Calculations on Ga3AlBSb5 [R3m] with hybrid DFT (HSE06) yield a computed energy gap of 0.00 eV.

With r2SCAN0, we obtain for Al₄As₄CdS [No. 160] a computed energy gap of 3.20 eV.

Calculations on CuSnY [No. 129] with HISS+SOC yield a computed energy gap of 0.00 eV.

With HSE06+D3(BJ), we obtain for HfSe₂Te₂Zr [No. 10] a computed energy gap of 0.00 eV.

With hybrid DFT (HSE06), we obtain for Sr2Bi2O2S3 [C2/m] a computed energy gap of 2.10 eV.

Calculations on CNaP [No. 9] with hybrid DFT (HSE06) yield a computed energy gap of 3.49 eV.

With DFT (PBEsol), we obtain for Al₂Cu₃Ni [No. 65] a computed energy gap of 0.00 eV.

Calculations on GaRh₂Zr [No. 139] with hybrid DFT (HSE06) yield a computed energy gap of 0.00 eV.

Calculations on Sn3MgSe2Te2 [R3m] (on the lattice of Pb3MgSe2Te2) with PBEsol+U (remark: doubtful: the gap is so narrow that the bands may be crossed or inverted) yield a computed energy gap of 0.12 eV.

Calculations on Cu₂HfMgTe₄ [No. 121] with evGW@r2SCAN yield a computed energy gap of 1.77 eV.

Calculations on Ag₃AsSe₄ [No. 215] with hybrid DFT (HSE06) (remark: doubtful) yield a computed energy gap of 0.41 eV.

Calculations on K₂SSb₂SeTe₂ [No. 1] with AM05 yield a computed energy gap of 1.05 eV.

With GW (G₀W₀@r2SCAN), we obtain for K₂O₂Zn [No. 72] a computed energy gap of 4.12 eV.

Calculations on Ba₂O₈SrV₂ [No. 166] with revPBE0 yield a computed energy gap of 6.27 eV.

With AM05, we obtain for BCNa [No. 194] a computed energy gap of 0.97 eV.

With SCAN, we obtain for XA-type CoFe₂Si (+1.5% (001) biaxial strain, out-of-plane dimension fixed) a computed energy gap of 0.00 eV.

Calculations on AuPd [No. 51] (at the lattice parameters of AuAg) with r2SCAN+rVV10 yield a computed energy gap of 0.00 eV.

With DFT (PBEsol), we obtain for AlGa4N4P [Cm] a computed energy gap of 0.00 eV.

Calculations on AlBN₂ [No. 160] (under biaxial strain of +2% in the (0001) plane) with SOGGA11 yield a computed energy gap of 3.09 eV.

With HSEsol+SOC, we obtain for Mg2HfZrPt4 [P4/mmm] a computed energy gap of 0.00 eV.

Calculations on Sr2PdAl3 [P-6m2] with DFT (r2SCAN) yield a computed energy gap of 0.00 eV.

Calculations on BaSr3O4 [Pm-3m] (at 2 GPa) with DFT (PBEsol) yield a computed energy gap of 2.24 eV.

Calculations on MgSe₃Zn₂ [No. 186] with evGW0@PBEsol yield a computed energy gap of 2.87 eV.

With DFT (PBEsol), we obtain for ordered GaP₀.₂₅Sb₀.₇₅ [No. 8] (under biaxial strain of -0.8% in the (001) plane) a computed energy gap of 0.00 eV.